Simulation summary

Al₂CoRu (P4/mmm) (at 3 GPa) was studied in PET-OMat-S (machine-learned potential) (remark: without LO-TO splitting), where its highest phonon wavenumber at q = 0 (without LO–TO splitting) equals 375 1/cm.
wurtzite CdSe (P63mc) (+1.5% biaxial strain in the (0001) plane) was studied in SevenNet-0+D3(BJ) (machine-learned potential) (remark: without LO-TO splitting), where its highest phonon wavenumber at q = 0 (without LO–TO splitting) equals 177 1/cm.
Within LDA, MoW (Cmmm) (+2.4% biaxial strain in the (100) plane) (remark: without LO-TO splitting) is found to have a highest phonon wavenumber at q = 0 (without LO–TO splitting) of 228 1/cm.
L10 FeNi (P4/mmm) was studied in PET-OMat-S (machine-learned potential) (remark: without LO-TO splitting), where its highest phonon wavenumber at q = 0 (without LO–TO splitting) equals 283 1/cm.